DFT results

1. amorphous InGaZnO4 of low density (5.24 g/cm³), Ga atom (bonded to 4 O at 1.82 to 1.86 Å), defect-free, quenched sample 2: DFT-r2SCAN (remark: such values missed their lab check; a learned potential made the glass) C_Q(⁷¹Ga) 8.6 MHz, η (EFG) 0.68
2. amorphous In-Ga-Zn oxide (In:Ga:Zn = 2:2:1), Ga atom (bonded to 4 O at 1.83 to 1.89 Å), defect-free, quenched sample 1: DFT-r2SCAN (remark: such values missed their lab check; a learned potential made the glass) C_Q(⁷¹Ga) -7.6 MHz, η (EFG) 0.66
3. Ga<sub>2</sub>O<sub>3</sub> in the amorphous phase, Ga atom (bonded to 4 O; 3.28 Å from the defect) at interstitial H (charge +1; as a hydroxyl; nearest metals Ga at 2.4 Å, Ga at 2.5 Å, Ga at 2.8 Å, Ga at 3.3 Å and Ga at 3.3 Å): DFT-r2SCAN (remark: such values missed their lab check; a learned potential made the glass; includes a lasting rearrangement of the glass; the sign means little, as η is near 1) C_Q(⁷¹Ga) 27.8 MHz, η (EFG) 0.97
4. amorphous InGaZnO_x (In/Ga/Zn molar ratio 4/2/3), Ga atom (bonded to 5 O at 1.86 to 2.13 Å), undefected host, quenched structure no. 6: DFT-r2SCAN (remark: such values missed their lab check; a learned potential made the glass) C_Q(⁷¹Ga) -18.5 MHz, η (EFG) 0.33
5. amorphous Ga-Zn-O with Ga:Zn = 5:1, Ga atom (with a share of the trapped electrons; neighbours O at 1.91, 1.91 and 1.92 Å; nearest metal Ga at 2.48 Å; 2.0 Å from the defect) at an O vacancy holding one H (charge -1; as H on metal; the missing O was bonded to 3 Ga; nearest metals Ga at 1.3 Å, Ga at 2.0 Å, Ga at 2.4 Å, Ga at 3.0 Å and Ga at 3.5 Å): LAK on r2SCAN geometries (remark: such values missed their lab check; a learned potential made the glass; metals trap two of the electrons, and in HSE06 such forms are almost never as stable as charge +1; the sign means little, as η is near 1) C_Q(⁷¹Ga) 28.7 MHz, η (EFG) 0.98
6. amorphous In-Ga-O with In:Ga = 3:1, Ga atom (bonded to 4 O at 1.84 to 1.87 Å), undefected host, quenched structure no. 3: DFT-r2SCAN (remark: such values missed their lab check; a learned potential made the glass) C_Q(⁷¹Ga) 11.2 MHz, η (EFG) 0.78
7. amorphous InGaZnO_x (In/Ga/Zn molar ratio 1/3/2), Ga atom (bonded to 5 O at 1.84 to 2.16 Å), undefected host, quenched structure no. 4: LAK on r2SCAN geometries (remark: such values missed their lab check; a learned potential made the glass) C_Q(⁷¹Ga) 22.6 MHz
8. amorphous In-Ga-Zn oxide (In:Ga:Zn = 2:1:1), Ga atom (bonded to 4 O; 3.35 Å from the defect) at an O vacancy holding one H (charge +1; as H on metal; the missing O was bonded to 2 Ga and 1 Zn; nearest metals Ga at 1.9 Å, Zn at 1.9 Å, Ga at 2.4 Å, Ga at 2.4 Å and Ga at 3.4 Å): HSE06 on r2SCAN geometries (remark: such values missed their lab check; a learned potential made the glass) C_Q(⁷¹Ga) 12.5 MHz
9. amorphous In-Ga-Zn oxide (In:Ga:Zn = 1:1:4), Ga atom (bonded to 4 O at 1.82 to 1.93 Å), defect-free, quenched sample 3: DFT-r2SCAN (remark: such values missed their lab check; a learned potential made the glass) C_Q(⁷¹Ga) 13.0 MHz, η (EFG) 0.67
10. amorphous InGaZnO_x (In/Ga/Zn molar ratio 2/1/2), Ga atom (bonded to 4 O; to 5 O without the defect; 2.42 Å from the defect) at interstitial H (charge +1; as a hydroxyl; nearest metals Ga at 2.4 Å, In at 2.4 Å, In at 2.7 Å, Zn at 2.8 Å and Zn at 3.0 Å): HSE06 on r2SCAN geometries (remark: such values missed their lab check; a learned potential made the glass) C_Q(⁷¹Ga) 19.3 MHz
11. amorphous In-Ga-O with In:Ga = 1:1, Ga atom (bonded to 4 O at 1.81 to 1.92 Å), undefected host, quenched structure no. 4: DFT-r2SCAN (remark: such values missed their lab check; a learned potential made the glass) C_Q(⁷¹Ga) 21.1 MHz, η (EFG) 0.44
12. amorphous Ga-Zn oxide (Ga:Zn = 1:5), Ga atom (neighbours O at 1.78, 1.81 and 1.89 Å; H at 1.66 Å; nearest metal Zn at 2.82 Å; 1.66 Å from the defect) at an O vacancy holding two H (charge 0; as two H on metals; the missing O was bonded to 2 Ga and 1 Zn; nearest metals Ga at 1.7 Å, Zn at 1.9 Å, Ga at 2.9 Å, Zn at 3.4 Å and Zn at 3.6 Å): LAK on r2SCAN geometries (remark: such values missed their lab check; a learned potential made the glass; includes a lasting rearrangement of the glass) C_Q(⁷¹Ga) -22.3 MHz, η (EFG) 0.69
13. amorphous In-Ga-O with In:Ga = 1:5, Ga atom (with a share of the trapped electrons; neighbours O at 1.85, 1.86 and 1.87 Å; nearest metal In at 2.48 Å; 4.38 Å from the defect) at interstitial H (charge -1; as a hydroxyl; nearest metals Ga at 2.3 Å, Ga at 2.4 Å, In at 2.6 Å, Ga at 2.8 Å and Ga at 3.0 Å): HSE06 on r2SCAN geometries (remark: such values missed their lab check; a learned potential made the glass; metals trap two of the electrons, and in HSE06 such forms are almost never as stable as charge +1; the sign means little, as η is near 1) C_Q(⁷¹Ga) 19.5 MHz, η (EFG) 0.97
14. amorphous InGaZnO_x (In/Ga/Zn molar ratio 1/2/1), Ga atom (bonded to 5 O at 1.85 to 2.10 Å), undefected host, quenched structure no. 2: r2SCAN with semicore states (remark: such values missed their lab check; a learned potential made the glass) C_Q(⁷¹Ga) -23.5 MHz
15. amorphous Ga-Zn oxide (Ga:Zn = 1:1), Ga atom (bonded to 4 O at 1.81 to 1.86 Å), defect-free, quenched sample 1: HSE06 on r2SCAN geometries (remark: such values missed their lab check; a learned potential made the glass) C_Q(⁷¹Ga) -9.0 MHz